TaNbS4 (space group Pm) / r2SCAN+rVV10 / energy of formation: -1.22 eV per atom
rhombohedral Sb2TeSe2 (space group R-3m, No. 166) / HSE06 / computed least direct gap: 0.76 eV / computed band gap with spin-orbit coupling: 0.51 eV
ZnIn2As2Te (space group P3m1) / HSE06 / computed band gap: 0.77 eV
triclinic Pd5RhTe4 (space group P1, No. 1) / r2SCAN / net moment: 0.00 μB per atom
tetragonal CsSc4GeO2Te2 (space group P4/mmm, No. 123) / r2SCAN / energy of formation: -2.06 eV per atom
tetragonal AlTi8Sn7F48 (space group P4/mmm, No. 123) / HSE06 / computed band gap: 1.48 eV
rhombohedral MgAl2Se4 (space group R-3m, No. 166) / HSE06 / computed least direct gap: 2.09 eV / computed band gap with spin-orbit coupling: 1.94 eV
orthorhombic Al2VO4 (space group Imma, No. 74) / r2SCAN+U / density: 4.17 g/cm³ / energy above competing phases: 60 meV/atom
orthorhombic GaAl2Sb3(011) (space group Pmn21, No. 31) / r2SCAN+rVV10 / surface energy: 0.81 J/m²
rhombohedral LuAl(BO3)2 (space group R-3, No. 148) / HSE06 / computed band gap: 7.75 eV
cubic PdIn (space group P213, No. 198) / r2SCAN / net moment: 0.00 μB per atom
rhombohedral LiLa2CoO6 (space group R-3, No. 148) / r2SCAN / largest atomic moment: 1.41 μB / magnetisation: 0.21 T / lead of parallel spins over the best other order: 9 meV per magnetic atom
Ba3ScNbO6Br (space group P4/nmm) / r2SCAN+rVV10 (remark: the magnetic order is undecided) / net moment: 0.00 μB per atom
delafossite copper gallium oxide (space group R-3m, No. 166) / DD-RSH-CAM with spin-orbit coupling / computed excess of the least direct gap over the band gap by DD-RSH-CAM: 1.86 eV
monoclinic germanium dioxide (space group P2/m, No. 10) / r2SCAN / density: 5.96 g/cm³ / energy above competing phases: 37 meV/atom / cohesive energy: 4.97 eV/atom [lab value: GeO2 (phase not stated): density 4.28 g/cm³, cohesive energy 5.01 eV per atom (heats of formation)]
trigonal Mg3Be4Te7 (space group P3m1, No. 156) / r2SCAN+rVV10 / density: 4.85 g/cm³ / energy above competing phases: 91 meV/atom / cohesive energy: 3.37 eV/atom
V3Cr3C (space group Fd-3m), (111) surface, no spin / r2SCAN / surface energy: 2.97 J/m²
monoclinic BaHf2SnS6(102) (space group P21/m, No. 11) / r2SCAN+rVV10 / surface energy: 0.54 J/m²
Ba2LaAlO5 (space group I4/mcm) / HSE06 / energy of formation: -2.93 eV per atom
rhombohedral HgSbAs (space group R3m, No. 160) / r2SCAN+D4 / volume: 29.9 Å³ per atom
trigonal YGaTe (space group P-3m1, No. 164) / r2SCAN / energy of formation: -1.01 eV per atom
hexagonal K2Zr3Pd9P7 (space group P-6, No. 174) / r2SCAN / energy of formation: -0.83 eV per atom
CaIn2I4 (space group Pnma) / r2SCAN / volume: 40.0 Å³ per atom
orthorhombic CaReO4 (space group Cmcm, No. 63) / r2SCAN / bulk modulus: 148 GPa